Computed values

1. Pd7Sn3 in C2/m, +2% biaxial strain in the (001) plane: HSE03 atomic volume 16.8 Å³ per atom
2. Fe3PdPt2 in P4/mmm, spins parallel: r2SCAN atomic volume 13.9 Å³ per atom
3. LaRuSi2 in Cmcm: SevenNet-0 (machine-learned potential) atomic volume 19.2 Å³ per atom
4. Sn3Pb3Se5Te in P4mm: PET-OMAD-S (machine-learned potential) atomic volume 28.4 Å³ per atom